Simulation summary

Q: What does r2SCAN+rVV10 give for a surface Hf atom (bonded to 6 O, and to O of the adsorbate; 1.9 Å below the adsorbate-free surface's top heavy atom; one of 2 alike) beside intact adsorbed tricarbonyl(1,3-cyclohexadiene)ruthenium on hydroxylated monoclinic HfO2(-111), with 2.3 terminal OH and 2.3 bridging OH per nm² (coverage 0.76 per nm²)?
A: The shortest bond length Hf-O is 2.00 Å, the longest bond length Hf-O is 2.24 Å and the bond length Hf-O (to the adsorbate) is 2.54 Å.